First-principles data

(100) HfF₄ with one additional HfF₄ unit, ligand transfer F* + AlCl(CH3)2 → CH3* + AlFCl(CH3), which hands CH3 to the added Hf atom (originally bonded to 6 F), periodic surface cell, 1.52 nm² in area by r2SCAN+rVV10 -> C-Hf separation at the saddle point (bond formed in the reaction) 2.26 Å, Al-F separation at the saddle point (bond formed in the reaction) 1.86 Å, Al-C separation at the saddle point (bond broken in the reaction) 2.42 Å, F-Hf separation at the saddle point (bond broken in the reaction) 2.45 Å, lower bound on the imaginary frequency of the transition state 44 cm⁻¹
am-HfO₂ with 6.7 F per nm² of surface, ligand transfer F* + Zn(C2H5)2 → C2H5* + ZnF(C2H5), which hands C2H5 to a top Hf atom (originally bonded to 5 F and 1 O), periodic surface cell, 1.19 nm² in area by r2SCAN+rVV10 (remark: one patch of a glass that a learned potential made; the surface is metastable, as it has a lower form) -> C-Hf separation at the saddle point (bond formed in the reaction) 2.29 Å, Zn-F separation at the saddle point (bond formed in the reaction) 1.85 Å, Zn-C separation at the saddle point (bond broken in the reaction) 2.67 Å, F-Hf separation at the saddle point (bond broken in the reaction) 2.18 Å, lower bound on the imaginary frequency of the transition state 52 cm⁻¹